Calculations on Rh(CH₂CHCH₂)₃* + H* → Rh(CH₂CHCH₂)₂* + CH₃CHCH₂* on Rh(211) with harmonic transition-state theory on rev-vdW-DF2 (remark: this method missed its lab check on barriers; the saddle is only one stage's, and another may be higher; DFT didn't follow the whole path) yield a log₁₀(k_1/s⁻¹), forward step, per site with θ = 1 for each adsorbed reactant, T = 200 °C of 0.9, a log₁₀(k_1/s⁻¹), forward step, per site with θ = 1 for each adsorbed reactant, T = 300 °C of 2.9, a log₁₀(k_1/s⁻¹), forward step, per site with θ = 1 for each adsorbed reactant, T = 400 °C of 4.3 and a log10 k_b (s⁻¹ per site, unit coverages) at 300 °C of -3.9.
Calculations on ring cleavage of surface-bound cyclo[C(C)CHCHCHCH] to give the open-chain species CHCHCHCHCC* on Mo(110) with harmonic transition-state theory on r2SCAN+rVV10//rev-vdW-DF2 (remark: the same calculation in rev-vdW-DF2 missed its lab check on barriers) yield a lg(k_fwd/s⁻¹) at 200 °C of 8.9, a lg(k_fwd/s⁻¹) at 300 °C of 9.6, a lg(k_fwd/s⁻¹) at 400 °C of 10.1 and a log₁₀ of the backward rate constant k_b (s⁻¹) at 300 °C of 3.4.
With harmonic transition-state theory on r2SCAN+rVV10//rev-vdW-DF2, we obtain for the forward step Al(N(CH₃)₃)* → Al* + N(CH₃)₃* on the mixed Al/Ir-terminated IrAl(110) surface (remark: the same calculation in rev-vdW-DF2 missed its lab check on barriers) a lg(k_fwd/s⁻¹) at 200 °C of -1.2, a lg(k_fwd/s⁻¹) at 300 °C of 1.4, a lg(k_fwd/s⁻¹) at 400 °C of 3.1 and a log10 k_b (s⁻¹ per site, unit coverages) at 300 °C of 7.5.
With harmonic transition-state theory on rev-vdW-DF2, we obtain for the reaction CH2NH* → CH2N* + H* on Al-terminated θ-CuAl2(001) (remark: this method missed its lab check on barriers) a lg(k_fwd/s⁻¹) at 200 °C of 0.7, a lg(k_fwd/s⁻¹) at 300 °C of 3.0, a lg(k_fwd/s⁻¹) at 400 °C of 4.5, a log10 k_b (s⁻¹ per site, unit coverages) at 300 °C of 6.0 and a log10 of the fraction of gas-phase collisions with the surface that lead to reaction at 300 °C of 0.0.
Calculations on the reaction Ti(C6H6)* → Ti(cyclo[CCHCHCHCHCH])* + H* on Si-terminated C54-TiSi2(111) with harmonic transition-state theory on RPBE//rev-vdW-DF2 (remark: the barrier may be too low, as DFT didn't follow the whole path) yield a lg(k_fwd/s⁻¹) at 200 °C of -8.2, a lg(k_fwd/s⁻¹) at 300 °C of -4.6, a lg(k_fwd/s⁻¹) at 400 °C of -2.1 and a log10 k_b (s⁻¹ per site, unit coverages) at 300 °C of 0.6.
Calculations on the surface reaction WBr₅(ads) + SiI₃(ads) → WBr₄(ads) + SiBrI₃(ads) on Si-terminated tetragonal WSi₂(112) with harmonic transition-state theory on rev-vdW-DF2 (remark: this method missed its lab check on barriers; only an estimate, as no saddle converged) yield a log₁₀(k_1/s⁻¹), forward step, per site with θ = 1 for each adsorbed reactant, T = 200 °C of 3.9, a log₁₀(k_1/s⁻¹), forward step, per site with θ = 1 for each adsorbed reactant, T = 300 °C of 5.5 and a log₁₀(k_1/s⁻¹), forward step, per site with θ = 1 for each adsorbed reactant, T = 400 °C of 6.6.
With harmonic transition-state theory on RPBE//rev-vdW-DF2, we obtain for Al(CH₃)Cl(a) → Al(CH₃)(a) + Cl(a) on the Al-terminated (100) face of RuAl a lg(k_fwd/s⁻¹) at 200 °C of 7.7, a lg(k_fwd/s⁻¹) at 300 °C of 8.7, a lg(k_fwd/s⁻¹) at 400 °C of 9.3 and a log10 k_b (s⁻¹ per site, unit coverages) at 300 °C of 11.9.
With harmonic transition-state theory on rev-vdW-DF2, we obtain for SiBrN(CH₃)₂(a) → SiN(CH₃)₂(a) + Br(a) on the Si-terminated (110) face of Mo₃Si (remark: this method missed its lab check on barriers) a lg(k_fwd/s⁻¹) at 200 °C of 9.9, a lg(k_fwd/s⁻¹) at 300 °C of 10.8, a lg(k_fwd/s⁻¹) at 400 °C of 11.3 and a log10 k_b (s⁻¹ per site, unit coverages) at 300 °C of 11.3.
Calculations on (CH₃)₂NNH₂(ads) → CH₃N(CH₃)NH(ads) + H(ads) on TiN(100) with mixed N/Ti termination with harmonic transition-state theory on rev-vdW-DF2 (remark: this method missed its lab check on barriers) yield a lg(k_fwd/s⁻¹) at 200 °C of 6.5, a lg(k_fwd/s⁻¹) at 300 °C of 7.5, a lg(k_fwd/s⁻¹) at 400 °C of 8.2, a log10 k_b (s⁻¹ per site, unit coverages) at 300 °C of 8.1 and a log10 of the fraction of gas-phase collisions with the surface that lead to reaction at 300 °C of -0.9.
With harmonic transition-state theory on optB88-vdW//rev-vdW-DF2, we obtain for the reaction Al(iPr-amd)(CH3)* → Al(iPr-amd)* + CH3* on Al/Ni-terminated NiAl(110) (iPr-amd: N,N'-diisopropylacetamidinate) (remark: the same calculation in rev-vdW-DF2 missed its lab check on barriers) a lg(k_fwd/s⁻¹) at 200 °C of 5.2, a lg(k_fwd/s⁻¹) at 300 °C of 6.7, a lg(k_fwd/s⁻¹) at 400 °C of 7.7 and a log10 k_b (s⁻¹ per site, unit coverages) at 300 °C of 10.1.
Calculations on the reaction CH2OH* → HCHO* + H* on Si-terminated TaSi2(10-12) with harmonic transition-state theory on optB88-vdW//rev-vdW-DF2 (remark: the same calculation in rev-vdW-DF2 missed its lab check on barriers) yield a lg(k_fwd/s⁻¹) at 200 °C of 6.4, a lg(k_fwd/s⁻¹) at 300 °C of 7.6 and a lg(k_fwd/s⁻¹) at 400 °C of 8.4.
Calculations on CH₃OH* + F* → CH₃O* + HF* on Ir(111) with harmonic transition-state theory on optB88-vdW//rev-vdW-DF2 (remark: the same calculation in rev-vdW-DF2 missed its lab check on barriers; a lower minimum lies just before the saddle) yield a log₁₀(k_1/s⁻¹), forward step, per site with θ = 1 for each adsorbed reactant, T = 200 °C of 12.1, a log₁₀(k_1/s⁻¹), forward step, per site with θ = 1 for each adsorbed reactant, T = 300 °C of 12.4 and a log₁₀(k_1/s⁻¹), forward step, per site with θ = 1 for each adsorbed reactant, T = 400 °C of 12.7.
With harmonic transition-state theory on optB88-vdW//rev-vdW-DF2, we obtain for decomposition of surface-bound cyclo[CH(SiH₃)CHCHCHCH] to surface cyclopentadienyl and surface SiH₃ on NiSi₂(111) terminated by Si (remark: the same calculation in rev-vdW-DF2 missed its lab check on barriers) a lg(k_fwd/s⁻¹) at 200 °C of -1.1, a lg(k_fwd/s⁻¹) at 300 °C of 1.5, a lg(k_fwd/s⁻¹) at 400 °C of 3.3, a log10 k_b (s⁻¹ per site, unit coverages) at 300 °C of -2.0 and a log10 of the fraction of gas-phase collisions with the surface that lead to reaction at 300 °C of -5.3.
Calculations on the reaction chd* → cyclo[CH2CHCHCHCHCH]* + H* on Co(0001) (chd: 1,3-cyclohexadiene) with harmonic transition-state theory on RPBE//rev-vdW-DF2 yield a lg(k_fwd/s⁻¹) at 200 °C of 11.3, a lg(k_fwd/s⁻¹) at 300 °C of 11.6, a lg(k_fwd/s⁻¹) at 400 °C of 11.8, a log10 k_b (s⁻¹ per site, unit coverages) at 300 °C of 7.4 and a log10 of the fraction of gas-phase collisions with the surface that lead to reaction at 300 °C of -6.5.
Calculations on O₂_ads → 2 O_ads on Ru(0001) (preadsorbed Cp, 1.9 nm⁻²) (1.59 nm² cell) with harmonic transition-state theory on optB88-vdW//rev-vdW-DF2 (remark: the same calculation in rev-vdW-DF2 missed its lab check on clean surfaces' barriers; an adsorbed state may be short-lived; the saddle is mainly another motion than the bond's breaking) yield a lg(k_fwd/s⁻¹) at 200 °C of 10.6, a lg(k_fwd/s⁻¹) at 300 °C of 10.9 and a lg(k_fwd/s⁻¹) at 400 °C of 11.1.
With harmonic transition-state theory on optB88-vdW//rev-vdW-DF2, we obtain for Al(CH₃)₃F(ads) → Al(CH₃)₃(ads) + F(ads) on RhAl(110) with mixed Al/Rh termination (remark: the same calculation in rev-vdW-DF2 missed its lab check on barriers; only an estimate, as no saddle converged) a lg(k_fwd/s⁻¹) at 200 °C of 8.5, a lg(k_fwd/s⁻¹) at 300 °C of 9.0, a lg(k_fwd/s⁻¹) at 400 °C of 9.4 and a log10 k_b (s⁻¹ per site, unit coverages) at 300 °C of 10.4.
Calculations on the decomposition of the OH adsorbate to H and O adatoms on nickel (111) with harmonic transition-state theory on r2SCAN+rVV10//rev-vdW-DF2 (remark: the same calculation in rev-vdW-DF2 missed its lab check on barriers) yield a lg(k_fwd/s⁻¹) at 200 °C of 1.5, a lg(k_fwd/s⁻¹) at 300 °C of 3.6, a lg(k_fwd/s⁻¹) at 400 °C of 5.0 and a log10 k_b (s⁻¹ per site, unit coverages) at 300 °C of 2.9.
With harmonic transition-state theory on RPBE//rev-vdW-DF2, we obtain for CH₃CHCH₂* → CH₃CCH₂* + H* on the N-terminated ε-TaN(10-11) surface a lg(k_fwd/s⁻¹) at 200 °C of 7.2, a lg(k_fwd/s⁻¹) at 300 °C of 8.3, a lg(k_fwd/s⁻¹) at 400 °C of 9.1, a log10 k_b (s⁻¹ per site, unit coverages) at 300 °C of 4.0 and a log10 of the fraction of gas-phase collisions with the surface that lead to reaction at 300 °C of -1.7.
With harmonic transition-state theory on optB88-vdW//rev-vdW-DF2, we obtain for the elementary step Mo(NH₂)Cl₂* → Mo(NH)Cl₂* + H* on β-Mo₂N(001) (Mo/N termination) (remark: the same calculation in rev-vdW-DF2 missed its lab check on barriers) a lg(k_fwd/s⁻¹) at 200 °C of -1.8, a lg(k_fwd/s⁻¹) at 300 °C of 0.9, a lg(k_fwd/s⁻¹) at 400 °C of 2.8 and a log10 k_b (s⁻¹ per site, unit coverages) at 300 °C of -0.2.
Calculations on the surface reaction TaF₅_ads + H_ads → TaF₄_ads + HF_ads on Al-terminated Al₃Ta(110) with harmonic transition-state theory on RPBE//rev-vdW-DF2 (remark: the saddle has no imaginary mode on a rigid slab) yield a log₁₀(k_1/s⁻¹), forward step, per site with θ = 1 for each adsorbed reactant, T = 200 °C of -5.1, a log₁₀(k_1/s⁻¹), forward step, per site with θ = 1 for each adsorbed reactant, T = 300 °C of -2.0, a log₁₀(k_1/s⁻¹), forward step, per site with θ = 1 for each adsorbed reactant, T = 400 °C of 0.2 and a log10 k_b (s⁻¹ per site, unit coverages) at 300 °C of 3.7.
With harmonic transition-state theory on rev-vdW-DF2, we obtain for the reaction Rh(acac)2* → Rh(CH3C(O)CHC(CH2)O)(acac)* + H* on Si-terminated MnP-type RhSi(011) (axes b < a < c) (acac: acetylacetonate) (remark: this method missed its lab check on barriers) a lg(k_fwd/s⁻¹) at 200 °C of 5.8, a lg(k_fwd/s⁻¹) at 300 °C of 6.8, a lg(k_fwd/s⁻¹) at 400 °C of 7.6 and a log10 k_b (s⁻¹ per site, unit coverages) at 300 °C of 10.3.
Calculations on the reaction CHC* → C2* + H* on Si-terminated NbSi2(10-12) with harmonic transition-state theory on rev-vdW-DF2 (remark: this method missed its lab check on barriers) yield a lg(k_fwd/s⁻¹) at 200 °C of -2.4, a lg(k_fwd/s⁻¹) at 300 °C of 0.4, a lg(k_fwd/s⁻¹) at 400 °C of 2.3 and a log10 k_b (s⁻¹ per site, unit coverages) at 300 °C of 4.9.
With harmonic transition-state theory on RPBE//rev-vdW-DF2, we obtain for CH₃NC(a) → CH₂NC(a) + H(a) on the Si-terminated (110) face of Mo₅Si₃ a lg(k_fwd/s⁻¹) at 200 °C of 5.0, a lg(k_fwd/s⁻¹) at 300 °C of 6.3, a lg(k_fwd/s⁻¹) at 400 °C of 7.2 and a log10 k_b (s⁻¹ per site, unit coverages) at 300 °C of 4.5.
Calculations on the reaction Al(CH3CH(CH2)CH3)3* + TiCpCl3* → Al(CH3CH(CH2)CH3)3Cl* + TiCpCl2* on Al-terminated Al3Ti(110) with harmonic transition-state theory on RPBE//rev-vdW-DF2 (remark: only an estimate, as no saddle converged) yield a log₁₀(k_1/s⁻¹), forward step, per site with θ = 1 for each adsorbed reactant, T = 200 °C of 3.5, a log₁₀(k_1/s⁻¹), forward step, per site with θ = 1 for each adsorbed reactant, T = 300 °C of 4.9, a log₁₀(k_1/s⁻¹), forward step, per site with θ = 1 for each adsorbed reactant, T = 400 °C of 5.9 and a log10 k_b (s⁻¹ per site, unit coverages) at 300 °C of -1.3.
With harmonic transition-state theory on r2SCAN+rVV10//rev-vdW-DF2, we obtain for the elementary step cyclo[C(CH₂CH₃)(SiI₂)CHCHCHCH]* ⟶ cyclo[C(CH₂CH₃)(SiI)CHCHCHCH]* + I* on the Ni-terminated (100) facet of δ-Ni₂Si in the cell setting b < a < c (remark: the same calculation in rev-vdW-DF2 missed its lab check on barriers) a lg(k_fwd/s⁻¹) at 200 °C of 10.0, a lg(k_fwd/s⁻¹) at 300 °C of 10.4, a lg(k_fwd/s⁻¹) at 400 °C of 10.7 and a log10 k_b (s⁻¹ per site, unit coverages) at 300 °C of 3.8.
Calculations on CH₂N(ads) → CH₂(ads) + N(ads) on CoSi(100) with mixed Co/Si termination with harmonic transition-state theory on r2SCAN+rVV10//rev-vdW-DF2 (remark: the same calculation in rev-vdW-DF2 missed its lab check on barriers; the slab's lower magnetic state isn't used) yield a lg(k_fwd/s⁻¹) at 200 °C of -0.7, a lg(k_fwd/s⁻¹) at 300 °C of 1.8 and a lg(k_fwd/s⁻¹) at 400 °C of 3.5.
With harmonic transition-state theory on r2SCAN+rVV10//rev-vdW-DF2, we obtain for the loss of chlorine from SiCl₃N(C(CH₃)(NCH₃))(CH₃)* to yield SiCl₂N(C(CH₃)(NCH₃))(CH₃)* and Cl* on the Si-terminated (011) facet of IrSi (Miller indices for a unit cell with b < a < c) (remark: the same calculation in rev-vdW-DF2 missed its lab check on barriers; a lower, chelated state may have been missed; DFT didn't follow the whole path) a lg(k_fwd/s⁻¹) at 200 °C of 7.1, a lg(k_fwd/s⁻¹) at 300 °C of 8.1 and a lg(k_fwd/s⁻¹) at 400 °C of 8.7.
With harmonic transition-state theory on optB88-vdW//rev-vdW-DF2, we obtain for the reaction Ru(acac)3* → Ru(CH3C(O)CC(CH3)O)(acac)2* + H* on Ru/Si-terminated CsCl-type RuSi(110) (acac: acetylacetonate) (remark: the same calculation in rev-vdW-DF2 missed its lab check on barriers; the barrier may be too low, as DFT didn't follow the whole path) a lg(k_fwd/s⁻¹) at 200 °C of 5.8, a lg(k_fwd/s⁻¹) at 300 °C of 7.2, a lg(k_fwd/s⁻¹) at 400 °C of 8.3, a log10 k_b (s⁻¹ per site, unit coverages) at 300 °C of -6.4 and a log10 of the fraction of gas-phase collisions with the surface that lead to reaction at 300 °C of -4.5.
Calculations on the reaction CH3CCH2* → CH3CCH* + H* on Ni/Si-terminated NiSi(111) with harmonic transition-state theory on optB88-vdW//rev-vdW-DF2 (remark: the same calculation in rev-vdW-DF2 missed its lab check on barriers) yield a lg(k_fwd/s⁻¹) at 200 °C of -0.4, a lg(k_fwd/s⁻¹) at 300 °C of 2.1, a lg(k_fwd/s⁻¹) at 400 °C of 3.8 and a log10 k_b (s⁻¹ per site, unit coverages) at 300 °C of 2.4.
Calculations on the surface reaction C₆H₆(ads) → cyclo[CCHCHCHCHCH](ads) + H(ads) on W(110) with harmonic transition-state theory on RPBE//rev-vdW-DF2 yield a lg(k_fwd/s⁻¹) at 200 °C of 5.3, a lg(k_fwd/s⁻¹) at 300 °C of 6.7, a lg(k_fwd/s⁻¹) at 400 °C of 7.7, a log10 k_b (s⁻¹ per site, unit coverages) at 300 °C of 5.6 and a log10 of the fraction of gas-phase collisions with the surface that lead to reaction at 300 °C of -1.3.
With harmonic transition-state theory on optB88-vdW//rev-vdW-DF2, we obtain for the reaction MoOBr3* → MoBr3* + O* on Mo/Si-terminated tetragonal MoSi2(110) (remark: the same calculation in rev-vdW-DF2 missed its lab check on barriers; no saddle, as the path falls straight to the products) a lg(k_fwd/s⁻¹) at 200 °C of 4.6, a lg(k_fwd/s⁻¹) at 300 °C of 6.0, a lg(k_fwd/s⁻¹) at 400 °C of 7.0 and a log10 k_b (s⁻¹ per site, unit coverages) at 300 °C of 8.3.
With harmonic transition-state theory on rev-vdW-DF2, we obtain for the reaction cyclo[CCHCHCHCH]* → cyclo[CCCHCHCH]* + H* on Si-terminated CoSi2(111) (remark: this method missed its lab check on barriers) a lg(k_fwd/s⁻¹) at 200 °C of 3.2, a lg(k_fwd/s⁻¹) at 300 °C of 4.9, a lg(k_fwd/s⁻¹) at 400 °C of 6.1 and a log10 k_b (s⁻¹ per site, unit coverages) at 300 °C of 5.3.